Simulation summary

- BaSr3C8 (space group C2): PET-OMat-S (machine-learned potential) shear modulus (Hill average) 13.73 GPa, Young's modulus (Hill average) 37.34 GPa, highest zone-centre vibration of the computed cell 1870 cm⁻¹, energy of mixing from BaC2 and SrC2 in the C2/c structure 5.126 meV/atom, Poisson's ratio (Hill average) 0.360, longitudinal speed of sound in a polycrystal 4.339 km/s